| Crystal | Symmetry | Method | Average Zn-site bond length (2 nearest neighbors) [Å] |
|---|---|---|---|
| Bi2Zn3S2Cl8 | No. 12 | PBE+D3(BJ) | 2.274 |
| Cd5ZnTe6 | C2/m | r²SCAN | 2.598 |
| ZnSn3O4 | No. 12 | rev-vdW-DF2 | 2.102 |